Computed values

Ir3RuO8 in #71 | r²SCAN, for the best-conducting or the mean polarisation (remark: above a zero of ε1 at 1.95 eV that is too damped to count) | energy of the lowest plasmon for the best-conducting or the mean polarisation 8.70 eV